Computed values

Crystal & System & Functional & Remark & Result \\
\hline
bare Mo(110) & N atom (bonded to 2 C and Hf, and to Mo of the surface) of intact adsorbed HfCp(NMe2)3, coverage 0.89 per nm² & r2SCAN ΔSCF on r2SCAN+rVV10 geometries & not checked against measurements; partly dissociated, with a bond stretched by over 18% & core-level N 1s binding-energy shift (relative to N bonded to 2 C and Hf in gaseous HfCp(NMe2)3, a mean over 3 such atoms, after adding the adsorbate-free surface's work function) 0.25 eV; initial-state part of the N 1s shift (relative to N bonded to 2 C and Hf in gaseous HfCp(NMe2)3, a mean over 3 such atoms, after adding the adsorbate-free surface's work function) 2.35 eV; final-state (screening) part of the N 1s shift (relative to N bonded to 2 C and Hf in gaseous HfCp(NMe2)3, a mean over 3 such atoms, after adding the adsorbate-free surface's work function) -2.10 eV \\
hydroxylated monoclinic ZrO2 (001) facet with 7.5 μ-OH groups per nm² & N atom (in C9H17N2Zr; bonded to 2 C and Zr) of the adsorbed product of the step O-H* + ZrCp(NMe2)3 → O-Zr(C5H5)(NMe2)2* + HNMe2, adsorption density 0.93 nm⁻² & r2SCAN ΔSCF on r2SCAN+rVV10 geometries & not checked against measurements; the product may have lower forms & N 1s core-level binding-energy shift relative to N bonded to 2 C and Zr in gaseous ZrCp(NMe2)3, averaged over 3 such atoms -0.55 eV; initial-state part of the N 1s shift (relative to N bonded to 2 C and Zr in gaseous ZrCp(NMe2)3, a mean over 3 such atoms) 0.57 eV; final-state (screening) part of the N 1s shift (relative to N bonded to 2 C and Zr in gaseous ZrCp(NMe2)3, a mean over 3 such atoms) -1.12 eV \\
bare α-Al2O3(0001) & N atom (bonded to 2 H and C, and to Al of the surface) of intact adsorbed MeNH2, coverage 0.73 per nm² & HSE06 ΔSCF on r2SCAN+rVV10 geometries & not checked against measurements & core-level N 1s binding-energy shift (relative to N bonded to 2 H and C in gaseous MeNH2) 1.69 eV \\
Al2O3 on Al0.25Ga0.75N(0001) & N atom (bonded to 2 Al at 1.89 to 1.90 Å and 2 Ga at 1.96 to 1.97 Å; 3.2 Å from the defect's centre; 4.1 Å into the Al0.25Ga0.75N from the interface at the Ga face (0001) of Al0.25Ga0.75N) at an N vacancy (charge 0; spin moment 1 μB; 4.0 Å into the Al0.25Ga0.75N from the interface at the Ga face (0001) of Al0.25Ga0.75N) in a stack & r2SCAN ΔSCF on HSE06 geometries & atoms' shifts narrowly missed their lab check; one small model of the interface; the glass has partly ordered; the mean of any spin-split line & N 1s core-level shift relative to the mean binding energy inside defect-free Al0.25Ga0.75N -0.30 eV \\
bare Cu(111) & N atom (bonded to 2 C and Zr, and to Cu of the surface; one of 3 alike) of intact adsorbed ZrCp(NMe2)3, coverage 0.67 per nm² & r2SCAN ΔSCF on r2SCAN+rVV10 geometries & not checked against measurements & core-level N 1s binding-energy shift (relative to N bonded to 2 C and Zr in gaseous ZrCp(NMe2)3, a mean over 3 such atoms, after adding the adsorbate-free surface's work function) 0.50 eV; initial-state part of the N 1s shift (relative to N bonded to 2 C and Zr in gaseous ZrCp(NMe2)3, a mean over 3 such atoms, after adding the adsorbate-free surface's work function) 2.66 eV; final-state (screening) part of the N 1s shift (relative to N bonded to 2 C and Zr in gaseous ZrCp(NMe2)3, a mean over 3 such atoms, after adding the adsorbate-free surface's work function) -2.16 eV \\
hydrogen-free diamond(100) (2×1) symmetric-dimer surface & N atom (in C8H23HfN4; bonded to 2 C and Hf; N-C 1.45 to 1.46 Å, N-Hf 2.07 Å; one of 2 alike) of reacted Hf(NMe2)4 (split into C8H23HfN4 (on C) and H (on C)), adsorption density 0.99 nm⁻² & HSE06 ΔSCF on r2SCAN+rVV10 geometries & not checked against measurements; other products may be lower & shift of the nitrogen 1s binding energy from that of nitrogen bonded to 2 C and one Hf in tetrakis(dimethylamino)hafnium vapour -0.31 eV \\
clean hexagonal La2O3(0001) & N atom (bonded to 2 H and C, and to La of the surface; donating 2 H bonds to O) of intact adsorbed aniline, adsorption density 0.83 nm⁻² & PBEsol ΔSCF on r2SCAN+rVV10 geometries & not checked against measurements; a little less sure, as it converged slowly & N 1s XPS chemical shift vs. N bonded to 2 H and C in gas-phase aniline (C6H5NH2) -1.25 eV \\
β-trisilicon tetranitride & Hf–P defect pair (Hf_Si–P_Si), charge -1, atom: N with 1 P at 1.62 Å, 1 Si at 1.69 Å and 1 Hf at 2.04 Å, 1.6 Å from the defect & r2SCAN ΔSCF & such values missed their lab check & N 1s core-level shift relative to the same site in the perfect crystal -0.70 eV; N 1s binding energy minus its site-averaged value in the defect-free lattice -1.01 eV; initial-state contribution to the N 1s core-level shift relative to the same site in the perfect crystal -0.50 eV; core-hole screening component of the nitrogen 1s XPS chemical shift vs. the same crystallographic site in the defect-free crystal -0.20 eV \\